First-principles data

## zinc-blende carborundum
SevenNet-l3i5+D3(BJ) (machine-learned potential) results
energy relative to the P3m1 structure: -2.16 meV/atom